| crystal | symmetry | theory | density [g/cm³] | energy above competing phases [meV/atom] | cohesive energy [eV/atom] |
|---|---|---|---|---|---|
| cubic Al2Ti6O | No. 225 | DFT-r2SCAN | 4.40 | 17 | 5.14 |
| tetragonal ordered BeSn0.5Si0.5As2 | No. 82 | r²SCAN+rVV10 | 4.73 | 14 | 3.80 |